First-principles data

La2Ce2Al3O10 (lanthanum cerium aluminum oxide) (space group I4/mmm) was studied in DFT-PBE, where its formation energy equals -3.2 eV/atom. Within r²SCAN+U, YFe2O4 (yttrium iron oxide) (space group C2/m) is found to have a largest atomic moment of 3.87 μB, a magnetisation of 0.00 T and a lead of parallel spins over the best other order of -63 meV per magnetic atom. NaLi(BF4)2 (space group Cm) (without spin polarization) was studied in DFT-PBE, where its calculated band gap equals 7.8 eV. Cu2FeHfS4 (space group P-4m2) was studied in DFT (r2SCAN) (remark: the magnetic order is undecided), where its largest atomic moment equals 3.33 μB, its magnetisation equals 0.02 T and its size of the spin polarisation at Fermi level equals 6 %. ZrReTe (space group P4/nmm) was studied in r²SCAN+rVV10, where its net magnetic moment equals 0.0 μB/atom. Within DFT (r2SCAN), Mn3Co4Ge (manganese cobalt germanide) (space group Im-3m) is found to have a formation energy of -0.2 eV/atom. Co3Sn2Ge (cobalt tin germanide) (space group P6/mmm) was studied in DFT (r2SCAN), where its largest atomic moment equals 1.15 μB, its magnetisation equals 0.00 T, its size of the spin polarisation at Fermi level equals 0.0 % and its lead of parallel spins over the best other order equals -63 meV per magnetic atom. Li10Be2O7 (lithium beryllium oxide) (space group P-1) was studied in DFT-PBE, where its formation energy equals -2.0 eV/atom. Within r²SCANh, Be5B12 (beryllium boride) (space group P1) is found to have a volume of 7 Å³/atom. Fe3TiO6 (iron titanium oxide) (space group Cm) was studied in r²SCAN+U, where its density equals 4.86 g/cm³ and its energy above competing phases equals 60 meV/atom. CsCdP (cesium cadmium phosphide) (space group P4/nmm) was studied in DFT-PBE, where its formation energy equals -0.3 eV/atom. Ag2HgP2 (silver mercury phosphide) (space group Cmcm) was studied in r²SCAN+rVV10, where its bulk modulus equals 67 GPa. Within hybrid DFT (HSE06), BaIn2Te4 (barium indium telluride) (space group Cccm) is found to have a calculated least direct gap of 1.84 eV. Within DFT-PBE, Co2ZrPb (space group Fm-3m) is found to have a formation energy of -0.1 eV/atom. Within hybrid DFT (HSE06), Li2FeGaO4 (lithium iron gallium oxide) (space group I-42m) is found to have a formation energy of -2.0 eV/atom. Within DFT (r2SCAN), SrTiF5 (space group P21/c) is found to have a density of 3.39 g/cm³, an energy above competing phases of 28 meV/atom and a cohesive energy of 5.44 eV/atom. Within r²SCAN+rVV10, CsTaN2 (cesium tantalum nitride) (space group I-42d) is found to have a formation energy of -1.2 eV/atom. Within DFT (r2SCAN), LiCaP (space group P63/mmc) is found to have a bulk modulus of 54 GPa. Within DFT (r2SCAN), Zr4C3N (space group Pm-3m) is found to have a volume of 13 Å³/atom. Li2ZnO2 (space group I-4) was studied in hybrid DFT (HSE06), where its net magnetic moment equals 0.0 μB/atom. NpMnB4 (neptunium manganese boride) (space group Cmmm) was studied in DFT (r2SCAN), where its formation energy equals -0.6 eV/atom. Within DFT (r2SCAN), BaFe2GeP (space group I4mm) is found to have a largest atomic moment of 2.51 μB, a magnetisation of 0.00 T, a size of the spin polarisation at Fermi level of 0.0 % and a lead of parallel spins over the best other order of -144 meV per magnetic atom. Within r²SCAN+rVV10, FrTlY2Te4 (francium thallium yttrium telluride) (space group P2/m) is found to have a formation energy of -1.4 eV/atom. BeAlB (beryllium aluminum boride) (space group F-43m) was studied in DFT-PBE, where its shear modulus equals 129 GPa and its Young's modulus equals 297 GPa.